Computed values

With a learned potential, harmonic, on a structure that the potential relaxed and DFT didn't, we obtain for orthorhombic InGaF₄ (Cmcm) a minimum optical mode frequency at Γ from a machine-learning force field (MLFF, imaginary modes negative) of 37 cm^-1, an ω_max(Γ) (MLIP, no LO-TO splitting) of 591 cm^-1, a phonon ω_min over cell-doubling q (ML potential, < 0 if imaginary) of -64 cm^-1, a frequency of the most unstable phonon mode with a machine-learned interatomic potential (negative, or 0 if all modes are stable) of -64 cm^-1 and a MLIP maximum phonon frequency of 645 cm^-1.
Calculations on trigonal K₂NaRuO₅ (P3₁) with a learned potential, harmonic, on a structure that the potential relaxed and DFT didn't yield a minimum optical mode frequency at Γ from a machine-learning force field (MLFF, imaginary modes negative) of 50 cm^-1, an ω_max(Γ) (MLIP, no LO-TO splitting) of 851 cm^-1, a phonon ω_min over cell-doubling q (ML potential, < 0 if imaginary) of 28 cm^-1, a frequency of the most unstable phonon mode with a machine-learned interatomic potential (negative, or 0 if all modes are stable) of 0 cm^-1, a MLIP maximum phonon frequency of 858 cm^-1 and a ⟨ωph⟩ (ML potential) of 301 cm^-1.
Calculations on GdGe39AsSe32S7 (P1) (element: Gd) with a learned potential, harmonic, on a structure that the potential relaxed and DFT didn't yield a minimum optical mode frequency at Γ from a machine-learning force field (MLFF, imaginary modes negative) of 36 cm^-1, an ω_max(Γ) (MLIP, no LO-TO splitting) of 249 cm^-1 and a MLIP maximum phonon frequency of 296 cm^-1.
With a learned potential, harmonic, on a structure that the potential relaxed and DFT didn't, we obtain for cubic CaFe₃Ti₄O₁₂ (Im-3) (element: Fe) a minimum optical mode frequency at Γ from a machine-learning force field (MLFF, imaginary modes negative) of -45 cm^-1, an ω_max(Γ) (MLIP, no LO-TO splitting) of 758 cm^-1, a phonon ω_min over cell-doubling q (ML potential, < 0 if imaginary) of -85 cm^-1, a frequency of the most unstable phonon mode with a machine-learned interatomic potential (negative, or 0 if all modes are stable) of -85 cm^-1 and a MLIP maximum phonon frequency of 799 cm^-1.
With a learned potential, harmonic, on a structure that the potential relaxed and DFT didn't, we obtain for Ge3SiO8 (P21/c) a minimum optical mode frequency at Γ from a machine-learning force field (MLFF, imaginary modes negative) of 157 cm^-1, an ω_max(Γ) (MLIP, no LO-TO splitting) of 914 cm^-1, a phonon ω_min over cell-doubling q (ML potential, < 0 if imaginary) of 90 cm^-1, a frequency of the most unstable phonon mode with a machine-learned interatomic potential (negative, or 0 if all modes are stable) of 0 cm^-1, a MLIP maximum phonon frequency of 974 cm^-1 and a ⟨ωph⟩ (ML potential) of 503 cm^-1.
Calculations on triclinic MoZn₄In₇Sn₄Sb₁₅I (P1) with a learned potential, harmonic, on a structure that the potential relaxed and DFT didn't yield a minimum optical mode frequency at Γ from a machine-learning force field (MLFF, imaginary modes negative) of 30 cm^-1, an ω_max(Γ) (MLIP, no LO-TO splitting) of 223 cm^-1, a phonon ω_min over cell-doubling q (ML potential, < 0 if imaginary) of 20 cm^-1, a frequency of the most unstable phonon mode with a machine-learned interatomic potential (negative, or 0 if all modes are stable) of 0 cm^-1, a MLIP maximum phonon frequency of 224 cm^-1 and a ⟨ωph⟩ (ML potential) of 122 cm^-1.
Calculations on rhombohedral Ba₇GdAlZrTi₆O₂₄ (R3m) (element: Gd) with a learned potential, harmonic, on a structure that the potential relaxed and DFT didn't yield a minimum optical mode frequency at Γ from a machine-learning force field (MLFF, imaginary modes negative) of 49 cm^-1, an ω_max(Γ) (MLIP, no LO-TO splitting) of 837 cm^-1, a phonon ω_min over cell-doubling q (ML potential, < 0 if imaginary) of 40 cm^-1, a frequency of the most unstable phonon mode with a machine-learned interatomic potential (negative, or 0 if all modes are stable) of 0 cm^-1, a MLIP maximum phonon frequency of 838 cm^-1 and a ⟨ωph⟩ (ML potential) of 328 cm^-1.